r2SCAN meta-GGA gives orthorhombic AgAs2AuCa2 (space group #59) a bulk modulus of 64 GPa.